- added Mo atom in a-TiO2, in charge state +3, mean value across supercells: r²SCAN (remark: a learned potential made the glass) Bader charge of Mo (at the start of migration) 2.10 e, net spin moment (at the start of migration) 1.7 μB, distance from Mo to its nearest atom (at the start of migration) 2.02 Å, strain energy of the glass (at the start of migration) 3.93 eV
- one extra Mo atom in organosilicate glass (SiCOH) with a 1:1 methyl:Si ratio, q = +2, average of the lowest-energy sites of the cells: r²SCAN (remark: the glass is a bond-switching model) Bader charge of Mo 1.47 e, net spin moment 4 μB
- bare Mo(110), surface Mo atom (bonded to 10 Mo, and to O of the adsorbate; level with the adsorbate-free surface's top heavy atom; one of 2 alike) beside intact adsorbed AlMe2(OiPr), coverage 0.89 per nm²: r²SCAN on r²SCAN+rVV10 geometries (remark: at best metastable, as a reacted form is lower) Bader charge of Mo (ground state) 0.20 e, Bader charge of Mo (with the core hole, counting its charge) -0.23 e, range of the initial-state Mo 3d5/2 shifts over the like atoms (highest less lowest) 0.08 eV
- bare Pt(111), Mo atom (in ClMoO2; bonded to 2 O and Cl, and to 2 Pt of the surface) of the adsorbed product of the step MoO2Cl2 → MoO2Cl* + Cl*, coverage 0.94 per nm²: r²SCAN on r²SCAN+rVV10 geometries (remark: the program warned about the relaxation's electronic state; the product may have lower forms) Bader charge of Mo (ground state) 2.18 e, Bader charge of Mo (with the core hole, counting its charge) 1.74 e, adsorbate's gain of Bader electrons with the core hole (which overstates the charge transfer) 1.10
- one Mo atom on free-standing graphene with a single C vacancy, at 2% biaxial tension, where it lands: r²SCAN+rVV10 Bader charge of Mo 1.23 e, Hirshfeld moment of Mo 1.74 μB, net spin moment 2 μB, shortest Mo-C distance 1.95 Å
- OH-terminated amorphous SiO2 (4.1 OH nm⁻²), Mo atom (in a molecule with no bond to the surface; bonded to 6 C) of intact adsorbed Mo(CO)6, adsorbed at a surface density of 0.69 × 10¹⁴ per cm²: r²SCAN on r²SCAN+rVV10 geometries (remark: one small patch, and a learned potential made the glass; the surface is metastable, as it has a lower form) Bader charge of Mo (ground state) 1.41 e, Bader charge of Mo (with the core hole, counting its charge) 1.13 e, adsorbate's gain of Bader electrons with the core hole (which overstates the charge transfer) 0.04
- bare RuAl(110) surface, Mo atom (in Cl4Mo; bonded to 4 Cl, and to 2 Ru and Al of the surface) of reacted MoCl5 (split into Cl4Mo (on Al and Ru) and Cl (on Al and Ru)), adsorbed at a surface density of 1.00 × 10¹⁴ per cm²: r²SCAN on r²SCAN+rVV10 geometries (remark: other products may be lower) Bader charge of Mo (ground state) 1.31 e, Bader charge of Mo (with the core hole, counting its charge) 0.88 e, local spin moment of Mo (ground state) 1.01 μB, local spin moment of Mo (with the core hole) 0.00 μB, adsorbate's gain of Bader electrons with the core hole (which overstates the charge transfer) 1.28
- clean monoclinic HfO2(001) surface, Mo atom (in ClMoO2; bonded to 2 O and Cl, and to 2 O of the surface) of reacted MoO2Cl2 (split into ClMoO2 (on Hf and O) and Cl (on Hf)), adsorbed at a surface density of 0.95 × 10¹⁴ per cm²: r²SCAN on r²SCAN+rVV10 geometries (remark: the surface is metastable, as it has a lower form; other products may be lower; less sure, as electrons probably drifted into a level that the hole pulls down) Bader charge of Mo (with the core hole, counting its charge) 2.41 e, adsorbate's gain of Bader electrons with the core hole (which overstates the charge transfer) 0.65
- bare Co(0001), Mo atom (in ClMoO2; bonded to 2 O and Cl, and to 2 Co of the surface) of reacted MoO2Cl2 (split into ClMoO2 (on Co) and Cl (on Co)), coverage 1.19 per nm²: r²SCAN on r²SCAN+rVV10 geometries (remark: other products may be lower) Bader charge of Mo (ground state) 1.79 e, Bader charge of Mo (with the core hole, counting its charge) 1.36 e, local spin moment of Mo (ground state) -0.22 μB, local spin moment of Mo (with the core hole) 0.51 μB, adsorbate's gain of Bader electrons with the core hole (which overstates the charge transfer) 1.20
- RuTi (space group Pm-3m), vacancy-assisted molybdenum migration, on the Ru sublattice, in a pair with one Ru vacancy: r²SCAN Bader charge of Mo (in the lowest state) -0.84 e, magnetic moment of Mo (in the lowest state) 0.0 μB, relaxation volume (in the lowest state) -1.5 Å³, shortest Mo-Ti distance (in the lowest state) 2.64 Å, shortest Mo-Ru distance (in the lowest state) 3.09 Å
- Ti2AlN (space group P6_3/mmc), molybdenum atom occupying a titanium lattice site (MoTi): r²SCAN Bader charge of Mo -0.11 e, magnetic moment of Mo 0.0 μB, relaxation volume -1.4 Å³, shortest Mo-N distance 2.16 Å, shortest Mo-Al distance 2.75 Å
- CoSi2 (cobalt disilicide) (space group Fm-3m), molybdenum atom occupying a silicon lattice site (MoSi): r²SCAN Bader charge of Mo 0.80 e, magnetic moment of Mo 0.0 μB, relaxation volume 5.9 Å³, shortest Mo-Co distance 2.32 Å, shortest Mo-Si distance 2.69 Å
- a-SiO2 (1 OH : 6 Si) with a single Mo interstitial, in charge state +1, mean value across supercells: r²SCAN (remark: the glass is a bond-switching model) Bader charge of Mo (at the start of migration) 1.76 e, net spin moment (at the start of migration) 3 μB, distance from Mo to its nearest atom (at the start of migration) 1.76 Å, strain energy of the glass (at the start of migration) 6.83 eV
- Ta2N (ditantalum nitride) (space group P-31m), migration of the molybdenum interstitial: r²SCAN Bader charge of Mo (at the transition state) -0.41 e, magnetic moment of Mo (at the transition state) 0.0 μB, relaxation volume (at the transition state) 20.9 Å³, shortest Mo-N distance (at the transition state) 2.09 Å, shortest Mo-Ta distance (at the transition state) 2.21 Å
- AlN(10-10) fully covered with Al-OH and N-H groups (one OH per top Al, one H per top N), Mo atom (in ClMoO2; bonded to 2 O and Cl, and to 2 O of the surface) of the adsorbed product of the step O-H* + MoO2Cl2 → O-MoO2Cl* + HCl, adsorbed at a surface density of 1.08 × 10¹⁴ per cm²: r²SCAN on r²SCAN+rVV10 geometries (remark: the surface is metastable, as it has a lower form; the product may have lower forms; less sure, as electrons probably drifted into a level that the hole pulls down) Bader charge of Mo (with the core hole, counting its charge) 2.32 e, adsorbate's gain of Bader electrons with the core hole (which overstates the charge transfer) 0.40
- pristine β-Ga2O3(010), Mo atom (in ClMoO2; bonded to 2 O and Cl, and to 2 O of the surface) of the adsorbed product of the step MoO2Cl2 → MoO2Cl* + Cl*, adsorbed at a surface density of 0.73 × 10¹⁴ per cm²: r²SCAN on r²SCAN+rVV10 geometries (remark: the surface is metastable, as it has a lower form; the product may have lower forms) Bader charge of Mo (ground state) 2.66 e
- bare wurtzite ZnO(10-10) surface, Mo atom (in MoO2; bonded to 2 O, and to 3 O of the surface) of the adsorbed product of the step MoO2Cl* → MoO2* + Cl* (earlier: MoO2Cl2 dissociates at its bond to Cl), adsorbed at a surface density of 0.75 × 10¹⁴ per cm²: r²SCAN on r²SCAN+rVV10 geometries (remark: the product may have lower forms; less sure, as electrons probably drifted into a level that the hole pulls down) Bader charge of Mo (with the core hole, counting its charge) 2.35 e, adsorbate's gain of Bader electrons with the core hole (which overstates the charge transfer) 0.83
- TiB2 (titanium diboride) (space group P6/mmm), vacancy-assisted molybdenum migration, on the Ti sublattice, in a pair with one Ti vacancy: r²SCAN Bader charge of Mo (at the transition state) 0.88 e, magnetic moment of Mo (at the transition state) 0.0 μB, relaxation volume (at the transition state) 5.6 Å³, shortest Mo-B distance (at the transition state) 2.05 Å, shortest Mo-Ti distance (at the transition state) 2.42 Å
- gaseous tetrachlorooxomolybdenum (MoOCl4), Mo atom (bonded to O and 4 Cl), isolated-molecule calculation: r²SCAN on r²SCAN+rVV10 geometries Bader charge of Mo (ground state) 2.35 e, Bader charge of Mo (with the core hole, counting its charge) 1.98 e
- Ru(0001) slab with an ordered (2×2) overlayer of O adatoms in threefold hcp positions (¼ monolayer), Mo atom (in C6H6Mo; bonded to 6 C, and to O and 3 Ru of the surface) of reacted Mo(C6H6)2 (split into C6H6Mo (on O and Ru) and C6H6 (with no bond to the surface)), adsorbed at a surface density of 0.99 × 10¹⁴ per cm²: r²SCAN on r²SCAN+rVV10 geometries (remark: other products may be lower) Bader charge of Mo (ground state) 1.11 e, Bader charge of Mo (with the core hole, counting its charge) 0.71 e, adsorbate's gain of Bader electrons with the core hole (which overstates the charge transfer) 1.22
- amorphous W39Si23N38 with one W atom replaced by Mo, averaged over sites: r²SCAN (remark: a learned potential made the glass) Bader charge of Mo 0.81 e, Bader volume of Mo 14.3 Å³, magnetic moment of Mo 0.1 μB, distance from Mo to its nearest atom 2.08 Å
- single Mo atom on suspended pristine single-layer 1H-WSe2, 6% biaxial tension applied, at its adsorption site: r²SCAN+rVV10 Bader charge of Mo 0.74 e, shortest Mo-Se distance 2.58 Å, shortest Mo-W distance 2.92 Å
- one Mo atom on free-standing pristine monolayer 1H-TaS2, where it lands: rev-vdW-DF2 Bader charge of Mo 0.73 e, Hirshfeld moment of Mo 0.00 μB, net spin moment 0 μB, shortest Mo-S distance 2.24 Å, shortest Mo-Ta distance 2.82 Å
- added Mo atom in a-HfAl2O5, q = 0, average of the lowest-energy sites of the cells: r²SCAN (remark: a learned potential made the glass) Bader charge of Mo 0.81 e, net spin moment 1 μB
- amorphous Ru50Zr50 with one Ru atom replaced by Mo, averaged over sites: r²SCAN (remark: a learned potential made the glass) Bader charge of Mo -0.56 e, Bader volume of Mo 20.5 Å³, magnetic moment of Mo 0.0 μB, distance from Mo to its nearest atom 2.49 Å
- F/a-Al2O3 at 7.2 F atoms nm⁻², Mo atom (in F6Mo; bonded to 6 F, and to O of the surface) of reacted MoF6 (turned into F6MoO (with O from the slab, on Al)), adsorbed at a surface density of 0.90 × 10¹⁴ per cm²: r²SCAN on r²SCAN+rVV10 geometries (remark: one small patch, and a learned potential made the glass; the surface is metastable, as it has a lower form; other products may be lower; less sure, as electrons probably drifted into a level that the hole pulls down) Bader charge of Mo (with the core hole, counting its charge) 2.70 e, adsorbate's gain of Bader electrons with the core hole (which overstates the charge transfer) 0.76
- added Mo atom in a-Nb2O5, q = 0, average of the lowest-energy sites of the cells: r²SCAN (remark: a learned potential made the glass) Bader charge of Mo 1.52 e, net spin moment 0 μB
- amorphous Al2O3 sandwiched between Mo(110) electrodes with 6.2 additional O atoms/nm², Mo atom (bonded to 13 Mo at 2.54 to 3.31 Å; 2.3 Å into the electrode from the electrode's outer plane) in a stack: r²SCAN (remark: one small model of the interface; the stack has a lower, rebuilt form) Bader charge of Mo (ground state) 0.00 e
- hydroxylated bixbyite In2O3(111), with 3.4 bridging OH per nm², Mo atom (in ClMoO2; bonded to 2 O and Cl, and to O of the surface) of the adsorbed product of the step O-H* + MoO2Cl2 → O-MoO2Cl* + HCl, coverage 0.56 per nm²: r²SCAN on r²SCAN+rVV10 geometries (remark: the product may have lower forms) Bader charge of Mo (ground state) 2.56 e